HSE06 predicts that a complex of a B vacancy and a Be substitutional on B in hexagonal BN (q=-1, S=1/2, approx. C1, expt. lattice) has a sum of B atomic spin populations of 0.03 electrons, a sum of Be atomic spin populations of 0.00 electrons and a sum of N atomic spin populations of 0.97 electrons. r2SCAN on HSE06 geometries predicts that B on Mg's site next to Li on Mg's site in MgO (Fm-3m) (charge +1, spin 1/2, about Cs symmetry) (remark: HSE06, which gave the structure, may spread the hole too far) has a sum of B atomic spin populations of 0.00 electrons, a sum of Li atomic spin populations of 0.00 electrons, a sum of Mg atomic spin populations of -0.03 electrons and a sum of O atomic spin populations of 1.03 electrons. PBEsol on HSE06 geometries predicts that a complex of interstitial F and a B substitutional on Ge in zinc blende SiGe (atomically ordered alloy, nearly Cs-symmetric defect with q = -1 and S = 1/2) (remark: this charge is never the stable one; probably depends on the cell's size) has a sum of B atomic spin populations of 0.00 electrons, a sum of F atomic spin populations of 0.03 electrons, a sum of Ge atomic spin populations of 0.53 electrons and a sum of Si atomic spin populations of 0.44 electrons. HSE06 predicts that a complex of a S substitutional on C and a B substitutional on C in 4H-SiC (4H polytype, 0 charge state, spin-1/2, C_h and C_k sites, roughly C1 symmetry) (remark: probably depends on the cell's size) has a sum of B atomic spin populations of 0.00 electrons, a sum of C atomic spin populations of 0.27 electrons, a sum of S atomic spin populations of 0.03 electrons and a sum of Si atomic spin populations of 0.71 electrons.